compound & space group & expt. & theory & result \\
\hline
CaF2 & P4/nmm & CaF2 (Fm-3m): cohesive energy 372.6 kcal/mol; CaF2 (cubic, Fm-3m): density 3.18 g/cm³ (293 K) & PBE & density 3.23 g cm⁻³; cohesive energy 5.23 eV per atom \\
Ba2PdUO6 & I4/m & - & r2SCAN+rVV10 & density 7.66 g cm⁻³; energy relative to competing phases 34 meV/atom; cohesive energy 6.02 eV per atom \\
LuO₆SnTa & P2₁/c & - & r2SCAN & density 8.62 g cm⁻³; energy relative to competing phases 41 meV/atom; cohesive energy 6.55 eV per atom \\
Cr₅F₁₁ & Amm2 & - & r2SCAN+U & density 3.48 g cm⁻³ \\
cubic diamond (C) & - & density 3.5 g/cm³ (diamond, CVD) & r2SCAN+D3 & density 3.56 g cm⁻³; energy relative to competing phases 96 meV/atom \\
NpCu2Ge2 & I4/mmm & - & r2SCAN & density 9.85 g cm⁻³; energy relative to competing phases -106 meV/atom; cohesive energy 4.43 eV per atom; D(EF) 0.26 per eV per atom \\
Cs2K4SbP & P4/mmm & - & r2SCAN+rVV10 & density 3.33 g cm⁻³; energy relative to competing phases 10 meV/atom; cohesive energy 1.92 eV per atom \\
I₁₂NiSc₇ & R3̄ & - & r2SCAN+rVV10 & density 4.91 g cm⁻³; energy relative to competing phases -12 meV/atom; cohesive energy 3.86 eV per atom \\
chalcopyrite P₂SiZn & I4̄2d & density 3.35 g/cm³ (chalcopyrite, pycnometric) & r2SCAN+rVV10 & density 3.44 g cm⁻³; energy relative to competing phases -161 meV/atom; cohesive energy 3.79 eV per atom \\
F₃Fe & Cmmm & F3Fe (hexagonal): density 3.52 g/cm³ & r2SCAN+U & density 3.03 g cm⁻³; energy relative to competing phases 46 meV/atom \\
CuMn2O5(OH) & Pmn21 & - & r2SCAN & density 5.27 g cm⁻³; energy relative to competing phases 35 meV/atom; cohesive energy 4.46 eV per atom \\
α-KNO₃ & Pnma & density 2.109 g/cm³ (α, orthorhombic, G0_2), cohesive energy 1804.1 kJ/mol, or 3.7396 eV per atom (enthalpy of atomisation at 298.15 K) & PBE & density 2.02 g cm⁻³; energy relative to competing phases 14 meV/atom; cohesive energy 4.10 eV per atom \\
Al₂Mg₂SbSe₅ & P3̄m1 & - & r2SCAN+rVV10 & density 4.19 g cm⁻³; energy relative to competing phases 31 meV/atom; cohesive energy 3.81 eV per atom \\
H₇Mg₂Mn & Cmme & - & r2SCAN & density 2.54 g cm⁻³; cohesive energy 2.51 eV per atom \\
Al₃Ba₂CaGe₃ & P6₃/mmc & - & r2SCAN & density 4.27 g cm⁻³; cohesive energy 3.73 eV per atom; D(EF) 0.44 per eV per atom \\
RbSrRuO4 & P4/nmm & - & r2SCAN & density 5.47 g cm⁻³; energy relative to competing phases -2 meV/atom; cohesive energy 4.80 eV per atom \\